Calculated properties

- manganese at a Σ7 (321)[-111] symmetrical tilt grain boundary in face-centered cubic copper, occupying Cu lattice sites, 1.05 solutes per nm²: PBEsol + Landauer transport (remark: the same calculation in r2SCAN missed its lab check on pure metals' clean boundaries; the functionals differ widely on the added resistance; what a magnetic solute adds depends strongly on the functional; may not be converged) solute-induced increase in specific grain boundary resistance 0.022 fΩ m², resistance-area product 0.177 fΩ m², mean electron reflectance 16.9 %, G/A (Landauer) 0.9522 ×10¹⁵ S/m²
- Ru(0001), with a quarter layer of O in hcp hollows (2×2), C atom (bonded to 2 H, N and C; C-N 1.47 Å, C-C 1.52 Å) of intact adsorbed Hf(NEtMe)4, coverage 0.57 per nm²: PBEsol ΔSCF on r²SCAN+rVV10 geometries (remark: not checked against measurements) core-level C 1s binding-energy shift (relative to C bonded to 2 H, N and C in gaseous Hf(NEtMe)4, after adding the adsorbate-free surface's work function) -0.11 eV
- aqueous reaction CH3C(O)OOH + H10Si5 (SMILES [SiH2]1[SiH2][SiH2][SiH2][SiH2]1) → CH3COOH + H10OSi5 (SMILES O1[SiH2][SiH2][SiH2][SiH2][SiH2]1), 1 mol dm⁻³ in pure water, undissociated forms, no explicit solvent: LC-ωPBE-D3(BJ)/SMD//B3LYP-D4 (remark: checked against only a few measurements) G(products) − G(reactants) at 25 °C -482.3 kJ/mol
- β-SiC, Si interstitial, 3C polytype, charge +3, spin 1/2, about C3v symmetry, nucleus: Si with 4 C at 1.81 to 2.00 Å and 1 Si at 2.38 Å, 2.38 Å from the atom with the most spin, mean of 3 alike: HSE06 (remark: the cell is far too small for this state) Voronoi spin population of the atom 0.015 electrons, spin-up minus spin-down p occupation in the atom's PAW sphere 0.001 electrons, d-orbital spin population in the atom's PAW sphere 0.003 electrons